DFT results

HSE06 gives the WHfMn2O8(010) surface (Cmmm, No. 65) (top layer 2 O, then Mn2HfWO4, from the bulk band edges) an ionization energy of 7.78 eV.
r²SCAN gives the AlGeO3(0001) surface (P-31m, No. 162) (top layer Ge, then 3 O, from the bulk band edges) an ionization energy of 6.50 eV.
HSE06 predicts that the Cu3PSe3S(010) surface (Cm, No. 8) (top layer CuSe, then CuSe, from the bulk band edges) has an ionization energy of 5.98 eV.
HSE06 predicts that the BaAs2O6(110) surface (C2/c, No. 15) (top layer O, then Ba, from the bulk band edges) has an ionization energy of 7.31 eV.
r²SCAN gives the (111) surface of RuAl2 (Fddd) (ending in Al over Al and Ru, from the bulk band edges) an ionization energy of 3.78 eV.
r2SCAN+U gives the VLa3O6(221) surface (Cmc21, No. 36) (top layer 2 O, then O and LaVO2, from the bulk band edges) an ionization energy of 3.09 eV.
r²SCAN gives the ScBa2O3F(100) surface (I4mm, No. 107) (top layer ScBa2O3F, then ScBa2O3F, from the bulk band edges) an ionization energy of 4.08 eV.
r2SCAN+rVV10 predicts that the rock-salt lead telluride(111) surface (Fm-3m, No. 225) (top layer half a layer of Pb, then Te, from the bulk band edges) has an ionization energy of 4.26 eV. Experimentally, PbTe (Fm-3m) has an ionisation energy of 5 eV (sum of gap and electron affinity).
HSE06 gives the Mo2ScTlO8(0001) surface (P-3m1, No. 164) (top layer half a layer of Tl, then O, from the bulk band edges) an ionization energy of 7.99 eV.
HSE06 predicts that the Nb8BaO14(110) surface (Pbam, No. 55) (top layer Nb, then 2 O, from the bulk band edges) has an ionization energy of 4.82 eV.
r²SCAN predicts that the Zn2Cu2Ca3P4(01-13) surface (P-3m1, No. 164) (top layer Zn, then P, from the bulk band edges) has an ionization energy of 3.19 eV.
r2SCAN+rVV10 gives the pentafluorophenylsilver(100) surface (Cmcm, No. 63) (top layer 2 F, then 2 C, from the bulk band edges) an ionization energy of 6.61 eV.
r²SCAN gives the rubidium ozonide(001) surface (P21/c, No. 14) (top layer O, then O and Rb, from the bulk band edges) an ionization energy of 5.39 eV.
r²SCAN predicts that the Ba6Si2O(001) surface (P21/c, No. 14) (top layer half a layer of O, then 2 Ba, from the bulk band edges) has an ionization energy of 2.15 eV.
r²SCAN gives the (110) surface of alpha-SnF2 (C2/c) (ending in Sn over F and SnF3, from the bulk band edges) an ionization energy of 5.64 eV.
r²SCAN predicts that the TiUBaO6(100) surface (P21/c, No. 14) (top layer Ba, then O, from the bulk band edges) has an ionization energy of 3.97 eV.